Calculated properties

With transition-state theory on ωB97M-V//r2SCAN+rVV10, we obtain for the reaction C4H11O3Si* + H* → Si(nBu)(OH)3 at a full inhibitor layer of butyltrihydroxysilane (bound by Si(nBu)(OH)3 + OH* → SiC4H11O3* + H2O; 4.2 per nm²) on amorphous HfO2 with 6.7 OH per nm² (1.19 nm² cell) (remark: r2SCAN+rVV10 missed its lab check on layers' densities and losses; one patch of a glass that a learned potential made; the loss may only thin the layer; the reference surface relaxed to a lower form) a log10 of the net rate per site in s⁻¹, ignoring competing reactions (150 °C) of -9.5, a log10 of the net rate per site in s⁻¹, ignoring competing reactions (250 °C) of -3.6, a log10 of the net rate per site in s⁻¹, ignoring competing reactions (350 °C) of 0.4 and a log10 of the net rate per site in s⁻¹, ignoring competing reactions (450 °C) of 3.3.

Calculations on the reaction ZrCl4 → ZrCl3* + Cl* at a full inhibitor layer of aniline (bound by aniline → C6H6N* + ½ H2; 4.5 per nm²) on clean (100) surface of TiN (1.78 nm² cell, gas at 10 Pa) with transition-state theory on r2SCAN+rVV10 (remark: not checked against measurements; from a constrained structure, not a true saddle; other bonds change too; the inhibitors move aside, over an unknown barrier; the product can fall back, so it assumes a further step that takes 1 s; the top may be a constrained point on the way into the layer; with estimated vibrations) yield a log10 of the net rate per site in s⁻¹, ignoring competing reactions (150 °C) of -15.4, a log10 of the net rate per site in s⁻¹, ignoring competing reactions (250 °C) of -13.2 and a log10 of the net rate per site in s⁻¹, ignoring competing reactions (350 °C) of -13.1.

Calculations on the reaction Mo(CO)6 → Mo(CO)5* + CO* at a full inhibitor layer of 1-octanethiol (bound by OctSH → C8H17S* + ½ H2; 6.1 per nm²) on bare W(110) slab (1.48 nm² cell, gas at 10 Pa) with transition-state theory on optB88-vdW//r2SCAN+rVV10 (remark: not checked against measurements; from a constrained structure, not a true saddle; the final products' energy is unknown; the inhibitors move aside, over an unknown barrier; the top may be a constrained point on the way into the layer; with estimated vibrations) yield a log10 of the net rate per site in s⁻¹, ignoring competing reactions (150 °C) of -67.7, a log10 of the net rate per site in s⁻¹, ignoring competing reactions (250 °C) of -55.3 and a log10 of the net rate per site in s⁻¹, ignoring competing reactions (350 °C) of -46.8.

With transition-state theory on HSE06-D3(BJ)//r2SCAN+rVV10, we obtain for the reaction Si-H* + Ru(tmm)(CO)3 → Si-Ru(CO)3(tmm·H)* (Ru(tmm)(CO)3 = tricarbonyl(trimethylenemethane)ruthenium) on silicon (100) surface, 2×1 dimer reconstruction, with one hydrogen atom on each dimer atom (1.18 nm² cell, gas at 10 Pa) (remark: r2SCAN+rVV10 missed its lab check on sticking probabilities; from a constrained structure, not a true saddle; with estimated vibrations) a log10 of the net rate per site in s⁻¹, ignoring competing reactions (450 °C) of -6.9.